First-principles data

compound	symmetry	functional	bulk modulus B_0 [GPa]
magnesium mercury selenide MgHgSe2	I-42d	DFT-r2SCAN	49
(OF2)(PF5)	C2/m	r2SCAN+rVV10	10
V2Fe4GeSi	Pmmm	DFT-r2SCAN	171
YTh3C2As2	R-3m	DFT-PBEsol	122
titanium selenide TiSe5	Cmcm	r2SCAN+D4	30
barium strontium nickel oxide Ba2SrNi3O9	R-3c	r2SCAN+U+rVV10	122
molybdenum cobalt phosphide MoCoP	Pnma	DFT-r2SCAN	265
POF3	P-3m1	r2SCAN+rVV10	12